Task: estimate the rVV10 result for PbTi2SiO8 in P3m1 (at 4 GPa).
Answer: CBM effective mass 0.86 m_e

Q: What does DFT (PBE) give for cubic calcium tin oxide?
A: The CBM effective mass is 0.20 m_e.

Q: What does r2SCAN meta-GGA give for tetragonal LaTeCl in P4/nmm (uniaxially strained by -1.2% along [110])?
A: The CBM effective mass is 0.43 m_e.

Task: estimate the DFT (PBEsol) result for In2GaAlO6 in P-6m2.
Answer: CBM effective mass 0.23 m_e

Q: What does DFT (PBEsol) give for Pb2SSe in R3m?
A: The CBM effective mass is 0.41 m_e.

Q: What does GLLB-SC give for tetragonal Zr$_{2}$GeSiO$_{8}$ in I$\bar{4}$?
A: The CBM effective mass is 1.53 m_e.

Q: What does r2SCAN meta-GGA give for rhombohedral GaSc$_{3}$O$_{6}$ in R3?
A: The CBM effective mass is 1.89 m_e.

Q: What does r2SCAN meta-GGA give for tetragonal HfWO$_{5}$ in I4mm?
A: The CBM effective mass is 0.48 m_e.

Task: estimate the GLLB-SC result for monoclinic WSSe in Cm (uniaxially strained by +1.5% along [010]).
Answer: CBM effective mass 0.53 m_e

Q: What does PBE+D3(BJ) give for HfZrS2Se2 in P3m1 (+1.2% biaxial strain in the (0001) plane)?
A: The CBM effective mass is 0.56 m_e.

Task: estimate the r2SCAN+D3(BJ) result for Na2CdF2Cl2 in P4/mmm.
Answer: CBM effective mass 0.50 m_e

Q: What does TPSS give for triclinic CuMnO$_{2}$ in P$\bar{1}$ (biaxial ε$_{∥}$ = +2.4%, (100) plane)?
A: The CBM effective mass is 0.92 m_e.

Task: estimate the DFT (PBE) result for zinc-blende aluminum nitride.
Answer: CBM effective mass 0.37 m_e

Q: What does optB88-vdW give for trigonal Pb$_{2}$Zn$_{2}$Se$_{2}$TeS in P3m1?
A: The CBM effective mass is 0.39 m_e.

Q: What does PBE+D3(BJ) give for orthorhombic B$_{4}$N$_{3}$P in Pmm2?
A: The CBM effective mass is 0.32 m_e.

Q: What does DFT (PBEsol) give for trigonal ZnSiN$_{2}$ (zinc silicon nitride) in P3m1?
A: The CBM effective mass is 0.23 m_e.